DFT results

Calculations on a gain peak (mostly the bend of OH bonded to three Al; the 3rd highest in wavenumber of 3 such) in the infrared difference spectrum (after less before, reacting groups only, field normal to the surface, 20 cm-1 line width) of the step O-H* + HfCl4 → O-HfCl3* + HCl on hydroxylated α-Al2O3(1-102) with terminal and bridging OH densities of 4.1 and 4.1 nm⁻² (1.2 nm² supercell) with r2SCAN+rVV10 (remark: such values missed their lab check in r2SCAN+rVV10; the product may have lower forms) yield a harmonic wavenumber of 1132 cm-1.

With PBEsol at r2SCAN's lattice, we obtain for Si on Zr's site next to Si on Zr's site in monoclinic ZrO2 in P21/c (charge +1, C1 symmetry, local vibrational mode: the 3rd highest of 3, mainly a stretch of O-Si) (remark: its lab check passed, but had no case like this) a harmonic wavenumber (72-site cell, one k-point) of 836 cm-1.

With r2SCAN+rVV10, we obtain for the band of the Si-O stretch of OH bonded to Si (mixed with the Si-O stretch of O bonded to Hf and Si; the higher in wavenumber of 2 such; one mode per cell) at the reacting site after the step O-H* + O-HfBr3* → (O)2HfBr2* + HBr (earlier: HfBr4 binds at O-H and loses Br as HBr) on a-SiO2 surface at a coverage of 4.1 OH/nm² (1.5 nm² supercell) (remark: such values missed their lab check in r2SCAN+rVV10; one small patch, and a learned potential made the glass; the product may have lower forms) a harmonic wavenumber of 1024 cm-1.

Calculations on the Si_Ga–O_i complex in monoclinic gallium(III) oxide (charge +1, at a 4-fold site of Ga and a 3-fold site of O, Cs symmetry, local vibrational mode: the 3rd highest of 5) with r²SCAN (remark: its lab check passed, but had no case like this) yield a harmonic wavenumber of 934 cm-1 and a harmonic wavenumber (³⁰Si in place of ²⁸Si at the defect's Si) of 921 cm-1.